{"compound": "hexagonal GaTe", "space_group": "P63/mmc", "system": "neutral Te vacancy, Te-rich", "method": "r2SCAN+rVV10", "energy of formation [eV]": 2.95}